La2NCl (space group R-3m) by DFT (r2SCAN) => computed band gap 0.0 eV
Ca6FeSb2 (calcium iron antimonide) (space group P-62m) by DFT (r2SCAN) (remark: the magnetic order is undecided) => magnetic moment 0.4 μB per atom
LiV2N3 (lithium vanadium nitride) (space group Cmcm), (001) surface by DFT (r2SCAN) => work function 3.9 eV
LaPS3 (space group Pna2_1) by DFT (r2SCAN) => magnetic moment 0.0 μB per atom
GaSiO3 (space group I4_1/a) by DFT (r2SCAN) => magnetic moment 0.0 μB per atom
CaNi5 (space group P6/mmm), (10-10) surface by DFT (r2SCAN) => surface energy 1.7 J/m²
Fe8Co2Ga intermetallic (space group C2/m), (50-1) surface by DFT (r2SCAN) => work function 3.9 eV
LaTi2Pd2 intermetallic (space group C2/m), (310) surface by DFT (r2SCAN) (remark: perhaps lowered by a distortion) => surface energy 1.2 J/m²
Nd2PdAu2 (space group C2/m) by DFT (r2SCAN) => formation energy -0.9 eV per atom
312 MAX phase Ti3GeC2 by DFT (r2SCAN) => shear modulus 137 GPa, Young's modulus 331 GPa; vs lab value: shear modulus = 145 GPa (polycrystal, 298 K, resonant ultrasound spectroscopy), Young's modulus = 347 GPa (polycrystal, 298 K, resonant ultrasound spectroscopy)
Li3P11 (lithium phosphide) (space group R3) by derived from diffusion Monte Carlo on cohesion (with LDA's fixed nodes) and from the RPA on formation and cohesion (on r²SCAN's orbitals) => shortfall of the RPA's cohesive energy 0.01 eV per atom
Fe3Ge (iron germanide) (space group Pm-3m) by DFT (r2SCAN) => magnetic moment 1.9 μB per atom; vs lab value: saturation moment per atom = 1.65 μB (cubic)